First-principles data

[r²SCAN] hexagonal LaNiSb(11-20) slab (space group P63/mmc), 8.7 Å thick: electron affinity = 3.61 eV
[LDA] orthorhombic GaAl2B2N5(0 1 0) slab (space group Imm2), 14.3 Å thick: electron affinity = 2.37 eV
[LDA] Cd2ZnS2Te (space group Cm), (010) surface, 4.1 Å film: electron affinity = 3.69 eV
[mBEEF] NiAs-type barium oxide(10-10) slab (space group P63/mmc), 9.7 Å thick: electron affinity = 0.86 eV [measured: BaO (Fm-3m): electron affinity 1 eV]
[r²SCAN+rVV10] orthorhombic AgPS(1 0 0) slab (space group Pnma), 11.8 Å thick: electron affinity = 4.42 eV
[PBEsol] CsErS2 (space group R-3m), (11-20) surface, 4.0 Å film (remark: doubtful: the run may have ended in a false, metastable or unconverged electronic or spin state): electron affinity = 4.35 eV
[HSE06] tetragonal Be2SeTe(1 1 0) slab (space group I-42d), 11.4 Å thick: electron affinity = 3.35 eV
[r²SCAN+rVV10] HfZrTiS6, two-dimensional crystal: electron affinity = 5.62 eV
[PBEsol] trigonal MgAs2O6(11-20) slab (space group P-31m), 7.2 Å thick: electron affinity = 5.77 eV
[HSE12] monoclinic Cd3Zn3S4Se2(1 0 0) slab (space group C2), 12.1 Å thick: electron affinity = 3.70 eV
[HSE06] monoclinic Sn2Ge3Se4Te(0 1 0) slab (space group Cm), 4.1 Å thick: electron affinity = 3.66 eV
[r²SCAN] orthorhombic Ba3Cu2O5(0 1 0) slab (space group Immm), 6.1 Å thick: electron affinity = 2.80 eV
[HSE12s] alpha-lead dioxide(0 1 0) slab, 14.8 Å thick: electron affinity = 7.54 eV
[HSE06] BiF3 (space group P-3c1), (0001) surface, 7.2 Å film: electron affinity = 3.16 eV
[r²SCAN] orthorhombic CaPtH4(1 0 0) slab (space group Immm), 7.7 Å thick: electron affinity = 3.48 eV
[LDA] monoclinic InGa2PSb2(0 1 0) slab (space group Cm), 4.2 Å thick: electron affinity = 3.84 eV